Simulation summary

r2SCAN+rVV10//rev-vdW-DF2 run on reaction Ir(C2H4)2(acac)* → Ir(CH3C(O)CC(CH3)O)(C2H4)2* + H* on Ir(211) precovered with 1.6 acac per nm², 1.82 nm² cell, acac: acetylacetonate (remark: the same calculation in rev-vdW-DF2 missed its lab check on clean surfaces' barriers; the layer has a lower arrangement that the search missed; the layer rearranges into a higher form than its reference, and a lower one may exist; the search may have missed a lower arrangement of the layer) finished: activation barrier from the adsorbed reactant = 0.75 eV, energy of the transition state relative to the gas-phase reactant = -1.99 eV, energy of the transition state less that on the clean surface, both relative to the gas = 1.00 eV
DFT (r2SCAN) run on RuSi (space group Pm-3m, cubic), free-standing 1.44 nm thick (110) film, decomposed using atomic-sphere projections, conduction along [001] at 300 K, film of 7 atomic planes finished: share of the ballistic conductance (layer 1 from the top, Ru/Si) = 24.4 %, share of the ballistic conductance (layer 2 from the top, Ru/Si) = 10.7 %, share of the ballistic conductance (layer 3 from the top, Ru/Si) = 10.3 %, share of the ballistic conductance (layer 4 from the top, Ru/Si) = 9.2 %
RPBE//rev-vdW-DF2 run on splitting of surface-bound SiCl3N(CH3)2 into surface-bound N(CH3)2 and SiCl3 on the Si-terminated (210) face of HfSi (b shortest, a longest) (remark: only an estimate, as no saddle converged; further bonds break past the saddle; the reactant is unbound in this method, so this means little) finished: activation barrier from the adsorbed reactant = 0.32 eV
r2SCAN+rVV10 run on zinc-blende-type Al0.75Sc0.25N alloyed with Zn and Ti at cation fractions of 8.33% and 8.33%, respectively, zero stress, one Al28Sc12Ti4Zn4N48 special quasirandom structure (SQS) finished: volume per cation site = 23.16 Å³
hybrid DFT (HSE06) run on beta-Ga2O3 (space group C2/m), Zn on Ga's site next to Zn on Ga's site, charge -1, spin 1/2, on the Ga site with 4 O at a mean 1.84 Å and the Ga site with 4 O at a mean 1.84 Å, about Cs symmetry, nucleus: Ga with 4 O at 1.83 to 1.86 Å, 3.28 Å from the atom with the most spin, mean of 2 alike (remark: the isotropic part lacks core polarization) finished: principal ⁶⁹Ga hyperfine value (smallest in size) = -10.8 MHz, principal ⁶⁹Ga hyperfine value (middle in size) = -12.2 MHz, principal ⁶⁹Ga hyperfine value (largest in size) = -12.3 MHz
ωB97M-V//ωB97X-D3(BJ) run on gas-phase abstraction Pt(CH3)2(cod) + F → Pt(cyclo[CH2CH2CHCHCH2CHCHCH])(CH3)2 + HF, cod: 1,5-cyclooctadiene (remark: this method missed its lab check on transition metals' reaction enthalpies) finished: reaction enthalpy at 298 K = -186.8 kJ/mol, Gibbs energy of reaction at 100 °C and 1 bar = -198.4 kJ/mol, Gibbs energy of reaction at 200 °C and 1 bar = -201.6 kJ/mol, Gibbs energy of reaction at 300 °C and 1 bar = -204.9 kJ/mol, Gibbs energy of reaction at 400 °C and 1 bar = -208.2 kJ/mol
r2SCAN with a full core hole run on amorphous In-Ga-Zn-O (In:Ga:Zn = 1:1:4), O atom (neighbours Ga at 1.90 Å (which has 4 O), Ga at 1.91 Å (4 O), Zn at 1.95 Å (4 O), Zn at 2.27 Å (4 O); 1.59 Å from the defect) at an O vacancy (charge +2; the missing O was bonded to 1 In, 1 Ga and 2 Zn; nearest metals Zn at 2.1 Å, Zn at 2.3 Å, Ga at 2.3 Å, In at 2.6 Å and Ga at 2.9 Å) (remark: such values missed their lab check; a learned potential made the glass) finished: shift of the onset of the O K-edge absorption (relative to the same atom without the defect) = 0.50 eV, shift of the centroid of the O K-edge absorption (relative to the same atom without the defect) = -0.37 eV
r2SCAN on HSE06 geometries run on zinc-blende SiC, complex of antisite C on the Si sublattice and a B atom occupying a Si lattice site (C(Si)–B(Si)), 3C polytype, charge 0, spin 1/2, about Cs symmetry, nucleus: C with 1 C at 1.57 Å and 2 Si at 1.91 Å, with the most spin (remark: in a test radical the isotropic part was over 25% off the all-electron value) finished: isotropic ¹³C hyperfine coupling a = 152 MHz, axial ¹³C hyperfine coupling b (A∥ = a + 2b) = 62.1 MHz
ωB97X-D3(BJ) run on the transition state of the gas-phase ligand exchange RuOF4 + SiH2I2 → RuOF3I + SiH2FI, singlet path finished: magnitude of the imaginary frequency = 136 cm-1, total Hirshfeld charge on the first reactant's atoms = -0.26 e
LAK ΔSCF on r2SCAN geometries run on TiN(001)/a-SiO2/TiN(001) MIM structure with 1.7 added oxygen atoms per nm², N atom (bonded to 6 Ti at 2.02 to 2.15 Å; 3.0 Å from the defect's centre; 4.2 Å into the electrode from the electrode's other outer plane) at O on N's site (4.2 Å into the electrode from the electrode's outer plane) in a stack (remark: atoms' shifts narrowly missed their lab check; one small model of the interface) finished: core-level N 1s binding energy (from the Fermi level, calibrated to one measured line) = 397.31 eV, core-level N 1s binding-energy shift (relative to the mean line inside the electrode without the defect) = 0.15 eV
hybrid DFT (HSE06) run on t-HfO2, La atom occupying a Hf lattice site (La(Hf)), Δμ_i = 0 for all elements, relative to the elemental phases (remark: a hybrid suits this metal reservoir poorly; not checked against measurements) finished: formation energy with Fermi level at valence band top (charge +1) = 1.78 eV
DFT (r2SCAN) run on ZrN (space group Fm-3m), under a constant hydrostatic pressure of 4 GPa, in shear on (110) along [1-10], other stresses relaxed, stress and strain counted from the hydrostatic state finished: strain enthalpy (at 1.4% shear strain) = 1.6 meV/atom, strain enthalpy (at 3.5% shear strain) = 10.2 meV/atom, strain enthalpy (at 7% shear strain) = 40.9 meV/atom, strain enthalpy (at 10.5% shear strain) = 90.3 meV/atom